DFT-r2SCAN run on Y₂CrO₆ (I-42m, tetragonal) finished: electron-polaron mass m_pol = 4.0 m_0
DFT-r2SCAN run on MgGa2TeO6 (C2/c) finished: electron-polaron mass m_pol = 2.1 m_0, Fröhlich coupling constant α for holes = 5.02, hole polaron binding energy = 368 meV
r2SCAN+rVV10 and r2SCAN run on Pd(SO₄)₂ (C2/m, monoclinic) finished: electron-polaron mass m_pol = 6.5 m_0
r2SCAN+rVV10 and r2SCAN run on Sr14Sn3As12 (R3) finished: electron-polaron mass m_pol = 1.7 m_0
DFT-r2SCAN run on AlNbO₄ (aluminum niobate) (C2/m, monoclinic) finished: electron-polaron mass m_pol = 5.1 m_0
DFT-r2SCAN run on Li₂B₁₀H₁₀ (lithium closo-decaborate) (P6₄22, hexagonal) finished: electron-polaron mass m_pol = 5.5 m_0
DFT-r2SCAN run on Y₄N₂Se₂S (C2/m, monoclinic) finished: electron-polaron mass m_pol = 1.5 m_0
DFT-r2SCAN run on double perovskite calcium magnesium tungstate finished: electron-polaron mass m_pol = 4.6 m_0
DFT-r2SCAN run on Bi₂O₃ (bismuth(III) oxide) (P2₁/c, monoclinic) finished: electron-polaron mass m_pol = 2.2 m_0, hole-polaron mass m_pol = 5.2 m_0
DFT-r2SCAN run on orthorhombic-I zirconium dioxide (Pbca, orthorhombic) finished: electron-polaron mass m_pol = 4.2 m_0
DFT-r2SCAN run on YAlTiO₅ (Pbam, orthorhombic) finished: electron-polaron mass m_pol = 4.3 m_0
DFT-r2SCAN run on TiSnO₄ (Cm, monoclinic) finished: electron-polaron mass m_pol = 2.7 m_0
DFT-r2SCAN run on RuIn3 (P42/mnm) finished: electron-polaron mass m_pol = 0.87 m_0, hole-polaron mass m_pol = 0.37 m_0
DFT-r2SCAN run on CuTaS3 (Pnma) finished: electron-polaron mass m_pol = 1.7 m_0
DFT-r2SCAN run on orthorhombic calcium hafnate finished: electron-polaron mass m_pol = 1.8 m_0
r2SCAN+rVV10 and r2SCAN run on Rb₂Pd₃Se₄ (Fddd, orthorhombic) finished: electron-polaron mass m_pol = 1.0 m_0, hole-polaron mass m_pol = 2.1 m_0
DFT-r2SCAN run on beta-lead tellurite finished: electron-polaron mass m_pol = 1.5 m_0
DFT-r2SCAN run on Cu₄Mo₅O₁₇ (P-1, triclinic) finished: electron-polaron mass m_pol = 5.9 m_0
DFT-r2SCAN run on SmScO₃ (samarium scandate) (Pnma, orthorhombic) finished: electron-polaron mass m_pol = 8.4 m_0
DFT-r2SCAN run on La₃AsO₃ (C2/m, monoclinic) finished: electron-polaron mass m_pol = 2.0 m_0
DFT-r2SCAN run on Nb12WO33 (C2) finished: electron-polaron mass m_pol = 1.8 m_0
DFT-r2SCAN run on ZrPN₃ (C2/c, monoclinic) finished: electron-polaron mass m_pol = 1.2 m_0, hole-polaron mass m_pol = 2.1 m_0
r2SCAN+rVV10 and r2SCAN run on BaTeS₃ (Pnma, orthorhombic) finished: electron-polaron mass m_pol = 2.0 m_0, hole-polaron mass m_pol = 2.3 m_0
DFT-r2SCAN run on BaSr₂TiO₅ (Immm, orthorhombic) finished: electron-polaron mass m_pol = 7.6 m_0